Simulation summary

Task: estimate the r²SCAN+rVV10 result for a shorted capacitor of wurtzite Al0.67Sc0.33N (0001) on Ti-ended TiN(111) and under Ru(0001) (8 cation planes thick, ordered alloy with zigzag chains of the rarer cation, rock-salt TiN and hcp Ru strained to fit the film, abrupt single-domain model, polarized toward the top interface, at the interface that the polarization points toward) (remark: not checked against measurements; the bottom electrode is strained by up to 5.6%).
Answer: areal density of contacts between scandium in the film and ruthenium in the electrode 18.1 per nm², d_min(Sc_film–Ru_electrode) 2.58 Å, ⟨d⟩ of Sc(film)–Ru(electrode) contacts 3.41 Å, areal density of contacts between aluminum in the film and ruthenium in the electrode 21.7 per nm², d_min(Al_film–Ru_electrode) 2.71 Å and ⟨d⟩ of Al(film)–Ru(electrode) contacts 2.85 Å